Computed values

## Bi10 Se3 (No. 166)
r2SCAN+rVV10 results
CIELAB lightness L*: 84
colour parameter a*: -2
b*: -4
CIELAB chroma: 4

## Bi2 Hf1 Pd9 (No. 123)
DFT-r2SCAN results
CIELAB lightness L*: 82
colour parameter a*: -1
b*: 3
CIELAB chroma: 3

## Ca2 Ga3 Sn1 Zn4 (No. 115)
DFT-r2SCAN results
CIELAB lightness L*: 80
colour parameter a*: -1
b*: 0.00
CIELAB chroma: 1

## Sr3Mg11 (Immm)
DFT-r2SCAN results
CIELAB lightness L*: 90
colour parameter a*: -1
b*: 0.00
CIELAB chroma: 1

## Ga1 Hf2 Te1 (No. 63)
r2SCAN+rVV10 results
CIELAB lightness L*: 69
colour parameter a*: 0.00
b*: 1
CIELAB chroma: 1

## Ga1 In2 Ni2 (No. 71)
DFT-r2SCAN results
CIELAB lightness L*: 76
colour parameter a*: 1
b*: 3
CIELAB chroma: 4

## Bi1 F6 Pd1 (No. 225)
DFT-r2SCAN results
CIELAB lightness L*: 37
colour parameter a*: -3
b*: -18
CIELAB chroma: 18

## SrMgAgZn (R3m)
DFT-r2SCAN results
CIELAB lightness L*: 85
colour parameter a*: -5
b*: 17
CIELAB chroma: 17

## B1 Pd2 Ru1 Y1 (No. 123)
DFT-r2SCAN results
CIELAB lightness L*: 79
colour parameter a*: -3
b*: 2
CIELAB chroma: 3

## Al1 Cu4 Si1 (No. 63)
DFT-r2SCAN results
CIELAB lightness L*: 83
colour parameter a*: -2
b*: 5
CIELAB chroma: 6

## Au1 In2 Sr2 (No. 12)
DFT-r2SCAN results
CIELAB lightness L*: 78
colour parameter a*: -3
b*: 10
CIELAB chroma: 10

## ZrTiAl4 (F-43m)
DFT-r2SCAN results
CIELAB lightness L*: 80
colour parameter a*: -3
b*: 3
CIELAB chroma: 4